{"compound": "intermetallic Ag5CuSn2", "space_group": "Pmm2", "system": "-1% biaxial strain in the (100) plane", "method": "PET-OMAD-S (machine-learned potential)", "elastic strain energy [meV per atom]": 1.104, "mean in-plane stress (negative in compression) [GPa]": -1.113}
{"compound": "alpha-silicon nitride", "system": "-0.8% uniaxial strain along [11-20]", "method": "PET-OMat-S (machine-learned potential)", "elastic strain energy [meV per atom]": 0.681, "uniaxial tensile stress (negative in compression) [GPa]": -2.620}
{"compound": "HfSi5N8", "space_group": "I-4", "system": "+1.6% uniaxial strain along [001], other dimensions held", "method": "DFT-PBEsol", "elastic strain energy [meV per atom]": 2.036, "uniaxial tensile stress (negative in compression) [GPa]": 4.139}
{"compound": "Ba2SrCaTi4O12", "space_group": "I4/mmm", "system": "-1% biaxial strain in the (110) plane", "method": "PET-OMAD-S (machine-learned potential)", "elastic strain energy [meV per atom]": 2.673, "mean in-plane stress (negative in compression) [GPa]": -3.639}
{"compound": "ordered Sn0.25Ge0.75Se", "space_group": "Pm", "system": "+0.75% uniaxial strain along [010]", "method": "DFT (LDA)", "elastic strain energy [meV per atom]": 0.241, "uniaxial tensile stress (negative in compression) [GPa]": 0.509}
{"compound": "platinum silicide (Pt2Si3)", "space_group": "P6_3/mmc", "system": "-1.5% biaxial strain in the (0001) plane", "method": "MACE-MPA-0 (machine-learned potential)", "elastic strain energy [meV per atom]": 6.215, "mean in-plane stress (negative in compression) [GPa]": -4.159}
{"compound": "tantalum tungsten molybdenum nitride (TaWMoN3)", "space_group": "P3m1", "system": "+2% biaxial strain in the (0001) plane, other dimensions held", "method": "PET-MAD-S 1.6 (machine-learned potential)", "elastic strain energy [meV per atom]": 16.69, "mean in-plane stress (negative in compression) [GPa]": 12.45}
{"compound": "arsenic pentoxide (As2O5)", "space_group": "Fdd2", "system": "+2.4% biaxial strain in the (100) plane", "method": "DFT (LDA)", "elastic strain energy [meV per atom]": 2.922, "mean in-plane stress (negative in compression) [GPa]": 1.327}
{"compound": "ordered W0.25Mo0.75N", "space_group": "P-3m1", "system": "+4.5% biaxial strain in the (0001) plane, other dimensions held", "method": "PET-OMat-S (machine-learned potential)", "elastic strain energy [meV per atom]": 93.51, "mean in-plane stress (negative in compression) [GPa]": 29.15}
{"compound": "Ti4CoNi3Si4", "space_group": "Pm", "system": "+1% biaxial strain in the (001) plane", "method": "MACE-MPA-0 (machine-learned potential)", "elastic strain energy [meV per atom]": 2.085, "mean in-plane stress (negative in compression) [GPa]": 2.494}
{"compound": "cobalt nickel silicide (Co3NiSi4)", "space_group": "R3", "system": "-2% biaxial strain in the (0001) plane", "method": "PET-OMAD-S (machine-learned potential)", "elastic strain energy [meV per atom]": 11.39, "mean in-plane stress (negative in compression) [GPa]": -8.796}
{"compound": "intermetallic Fe2CoNi", "space_group": "P4/mmm", "system": "+1% uniaxial strain along [001], other dimensions held", "method": "EAM (force field)", "remark": "doubtful: it relaxed to a cell whose proportions differ from the given one's by over 8%", "elastic strain energy [meV per atom]": 0.641, "uniaxial tensile stress (negative in compression) [GPa]": 1.781}
{"compound": "CuAu-type In0.5Ga0.5As", "system": "+0.75% biaxial strain in the (001) plane", "method": "DFT-PBEsol", "elastic strain energy [meV per atom]": 0.747, "mean in-plane stress (negative in compression) [GPa]": 0.649}
{"compound": "wurtzite CdS", "space_group": "P63mc", "system": "-1.2% biaxial strain in the (0001) plane", "method": "DFT-PBEsol", "elastic strain energy [meV per atom]": 2.442, "mean in-plane stress (negative in compression) [GPa]": -1.175}
{"compound": "ordered Si0.5Ge0.5", "space_group": "Pmm2", "system": "+1.6% biaxial strain in the (001) plane", "method": "Tersoff (force field)", "elastic strain energy [meV per atom]": 5.017, "mean in-plane stress (negative in compression) [GPa]": 2.322}
{"compound": "ordered AlSe0.5S0.5", "system": "isolated sheet, -1.5% biaxial strain in its plane", "method": "DFT-PBEsol", "elastic strain energy [meV per atom]": 4.666, "mean in-plane 2D stress (positive = tensile) [N/m]": -1.629}
{"compound": "ordered Ga0.5Al1.5S3", "space_group": "R3", "system": "+1.6% biaxial strain in the (0001) plane", "method": "PET-OMat-S (machine-learned potential)", "elastic strain energy [meV per atom]": 5.311, "mean in-plane stress (negative in compression) [GPa]": 2.921}
{"compound": "BaSrTi2O6", "space_group": "I4mm", "system": "+1.5% shear strain between [001] and [100]", "method": "DFT (LDA)", "remark": "doubtful", "elastic strain energy [meV per atom]": 1.066, "shear stress component [GPa]": 1.905}
{"compound": "Sc3AlN4", "space_group": "R-3m", "system": "-0.75% biaxial strain in the (10-10) plane", "method": "DFT-PBEsol", "elastic strain energy [meV per atom]": 2.036, "mean in-plane stress (negative in compression) [GPa]": -3.857}
{"compound": "Cd2PI", "space_group": "P3m1", "system": "+1% uniaxial strain along [11-20]", "method": "MACE-MPA-0 (machine-learned potential)", "elastic strain energy [meV per atom]": 0.279, "uniaxial tensile stress (negative in compression) [GPa]": 0.284}
{"compound": "ordered PbS0.875Se0.125", "space_group": "P2/m", "system": "+1.5% biaxial strain in the (001) plane", "method": "DFT-r2SCAN", "elastic strain energy [meV per atom]": 3.003, "mean in-plane stress (negative in compression) [GPa]": 1.200}
{"compound": "ruthenium platinum nickel germanide (Ru2PtNiGe4)", "space_group": "Pm", "system": "+0.8% biaxial strain in the (001) plane", "method": "DFT-PBE", "elastic strain energy [meV per atom]": 1.374, "mean in-plane stress (negative in compression) [GPa]": 1.922}
{"compound": "intermetallic Co4Ag", "space_group": "C2", "system": "+2.25% shear strain between [100] and [010]", "method": "EAM (force field)", "elastic strain energy [meV per atom]": 0.946, "shear stress component [GPa]": 1.079}
{"compound": "Mn3Ni3SbP2", "space_group": "P-6", "system": "+2.4% biaxial strain in the (0001) plane", "method": "MACE-MPA-0 (machine-learned potential)", "elastic strain energy [meV per atom]": 6.097, "mean in-plane stress (negative in compression) [GPa]": 2.928}
{"compound": "Hf3TiSe8", "system": "sheet, +1% uniaxial strain in its plane, at right angles to a shortest lattice vector", "method": "rev-vdW-DF2", "elastic strain energy [meV per atom]": 0.834, "uniaxial stress (tension positive) [N/m]": 0.701}
{"compound": "tetragonal calcium titanate perovskite", "system": "+0.75% uniaxial strain along [100]", "method": "DFT-PBE", "elastic strain energy [meV per atom]": 0.431, "uniaxial tensile stress (negative in compression) [GPa]": 1.688}
{"compound": "hexabromodisilane (SiBr3)", "space_group": "C2/m", "system": "+1.12% shear strain between [100] and [010]", "method": "rev-vdW-DF2", "elastic strain energy [meV per atom]": 0.094, "shear stress component [GPa]": 0.078}
{"compound": "ordered AlP0.25As0.75", "space_group": "Amm2", "system": "-2.4% biaxial strain in the (001) plane, other dimensions held", "method": "DFT-PBE", "elastic strain energy [meV per atom]": 14.19, "mean in-plane stress (negative in compression) [GPa]": -4.291}
{"compound": "HgTe", "space_group": "P3221", "system": "-0.75% uniaxial strain along [1-100]", "method": "DFT-PBEsol", "elastic strain energy [meV per atom]": 0.191, "uniaxial tensile stress (negative in compression) [GPa]": -0.270}
{"compound": "stannite-type copper zinc germanium selenide", "system": "+3% biaxial strain in the (001) plane, other dimensions held", "method": "DFT (LDA)", "elastic strain energy [meV per atom]": 17.55, "mean in-plane stress (negative in compression) [GPa]": 4.305}
{"compound": "palladium gold tin antimonide (PdAuSn4Sb4)", "space_group": "C222", "system": "+1.2% uniaxial strain along [010]", "method": "MACE-MPA-0 (machine-learned potential)", "elastic strain energy [meV per atom]": 0.553, "uniaxial tensile stress (negative in compression) [GPa]": 0.557}
{"compound": "ordered Cd0.25Zn0.75S0.75Se0.25", "space_group": "Pm", "system": "+1% biaxial strain in the (001) plane", "method": "PET-MAD-S 1.6 (machine-learned potential)", "elastic strain energy [meV per atom]": 1.499, "mean in-plane stress (negative in compression) [GPa]": 1.099}